First-principles data

Ta2Mo2O11 in R-3m | r2SCAN meta-GGA | E_f: -2.56 eV/atom
WAs2O7 in C2 | r2SCAN+U | E_f: -1.61 eV/atom